{"compound": "corundum (Al2O3)", "system": "C_O–C_O complex, charge -2, atom: C with 4 Al at 1.89 to 2.05 Å and 1 C at 1.90 Å, part of the defect", "method": "r2SCAN ΔSCF", "remark": "such values missed their lab check", "initial-state C 1s binding-energy shift with respect to the C_Al defect with charge +1 [eV]": -11.01}
{"compound": "TiN(111), with a full layer of O in the places of the next N, and H on one O in three", "system": "C atom (bonded to 2 H, C and Ga; one of 3 alike) of intact adsorbed GaEt3, coverage 1.08 per nm²", "method": "r2SCAN ΔSCF on r2SCAN+rVV10 geometries", "remark": "not checked against measurements; an idealized termination", "initial-state part of the C 1s shift (relative to C bonded to 2 H, C and Ga in gaseous GaEt3, after adding the adsorbate-free surface's work function) [eV]": -0.59}
{"compound": "1 ML H(fcc)/Ru(0001)", "system": "C atom (in C6H16N, which has no bond to the surface; bonded to 2 H, N and C; one of 3 alike) of reacted NEt3 (turned into C6H16N (with H from the slab, with no bond to the surface)), surface concentration Γ = 0.99 nm⁻²", "method": "r2SCAN ΔSCF on r2SCAN+rVV10 geometries", "remark": "not checked against measurements; other products may be lower", "initial-state part of the C 1s shift (relative to C bonded to 2 H, N and C in gaseous NEt3, after adding the adsorbate-free surface's work function) [eV]": 3.19}
{"compound": "bare monoclinic HfO2(-111)", "system": "C atom (in C4F5; bonded to 2 F and C) of reacted hexafluorobutadiene (split into C4F5 (on Hf and O) and F (on Hf)), coverage 0.76 per nm²", "method": "r2SCAN ΔSCF on r2SCAN+rVV10 geometries", "remark": "not checked against measurements; other products may be lower", "ΔBE_initial-state(C 1s) vs. C bonded to 2 F and C in C4F6(g) [eV]": 0.50}
{"compound": "p(2×2) asymmetric-dimer reconstruction of clean Si(100)", "system": "C atom (bonded to 3 H and S) of intact adsorbed MeSH, surface concentration Γ = 0.85 nm⁻²", "method": "r2SCAN ΔSCF on r2SCAN+rVV10 geometries", "remark": "not checked against measurements; at best metastable, as a reacted form is lower", "initial-state part of the C 1s shift (relative to C bonded to 3 H and S in gaseous MeSH) [eV]": 1.50}
{"compound": "bare Ir(111)", "system": "C atom (in C10H8Ru; bonded to H, 2 C and Ru; C-C 1.42 to 1.43 Å, C-Ru 2.18 Å; one of 4 alike) of reacted RuCp2 (split into C10H8Ru (on Ir) and 2 × H (on Ir)), coverage 0.98 per nm²", "method": "r2SCAN ΔSCF on r2SCAN+rVV10 geometries", "remark": "not checked against measurements; other products may be lower", "initial-state part of the C 1s shift (relative to C bonded to H, 2 C and Ru in gaseous RuCp2, after adding the adsorbate-free surface's work function) [eV]": 2.58}
{"compound": "bare Mo(110)", "system": "C atom (bonded to H, 2 C and Hf; one of 10 alike) of intact adsorbed HfCp2Cl2, coverage 0.89 per nm²", "method": "r2SCAN ΔSCF on r2SCAN+rVV10 geometries", "remark": "not checked against measurements; at best metastable, as a reacted form is lower", "initial-state part of the C 1s shift (relative to C bonded to H, 2 C and Hf in gaseous HfCp2Cl2, after adding the adsorbate-free surface's work function) [eV]": 1.29}
{"compound": "bare Cu(111) slab", "system": "C atom (in CH3Zn; bonded to 3 H and Zn) of reacted ZnMe2 (split into CH3Zn (on Cu) and CH3 (on Cu)), surface concentration Γ = 1.14 nm⁻²", "method": "r2SCAN ΔSCF on r2SCAN+rVV10 geometries", "remark": "not checked against measurements; other products may be lower", "initial-state part of the C 1s shift (relative to C bonded to 3 H and Zn in gaseous ZnMe2, after adding the adsorbate-free surface's work function) [eV]": 0.53}